Simulation summary

1. rutile titanium dioxide [No. 136], (001) surface plane, d_slab = 11.7 Å: MACE-MPA-0 (machine-learned potential) E_surf 1.0 J m-2; vs expt.: TiO2 (rutile, P42/mnm): mean surface energy = 2.2 J/m² (surface enthalpy)
2. antifluorite sodium oxide, (111) surface plane, d_slab = 12.8 Å: GGA-PBE E_surf 0.4 J m-2
3. CuCo [No. 187], (11-20) surface plane, d_slab = 4.9 Å: WC (remark: doubtful: it includes the strain energy of another functional's geometry) E_surf 2.6 J m-2
4. Ga2Al3As5 [R3m], (11-20) surface, 8.1 Å film: PET-MAD-S 1.6 (machine-learned potential) E_surf 0.8 J m-2